We ran PBEsol on NbTi3O8 in Pmm2 and found that its formation energy is -2.97 eV/atom.

We ran PBEsol on SnHfLaKO6 in P4mm, tetragonal (under biaxial strain of +3.6% in the (001) plane, other dimensions fixed) and found that its calculated band gap is 2.30 eV.